Computed values

CuNO3 [R-3c] by HSEsol → volume 10 Å³/atom
TaAg3S3Se [R3m] by PET-OMat-S (machine-learned potential) → energy of formation -0.5 eV/atom
AlGaSc2N4 [P2/m], +2% uniaxial strain along [100], other dimensions held by HSE06 → calculated band gap 2.3 eV
SnSiO4 [I-4], +4.5% biaxial strain in the (001) plane, other dimensions held by r2SCAN → energy relative to the unstrained cell 7.325 meV/atom, mean in-plane stress, positive in tension 1.694 GPa